First-principles data

Q: What does DFT (PBE) give for Al2FeLuO6 (space group P4/mmm) (under an applied pressure of 2.5 GPa)?
A: The unit-cell parameter a is 5.155 Å, the unit-cell edge length c is 3.657 Å, the ρ is 6.505 g cm⁻³, the mean nearest-neighbour distance is 1.974 Å and the ⟨dNN⟩ (Fe site, 12-fold coordination) is 2.592 Å.

Task: estimate the PBE+U result for SnGd3Ge4 (space group P-62c).
Answer: unit-cell parameter a 7.105 Å and unit-cell edge length c 8.626 Å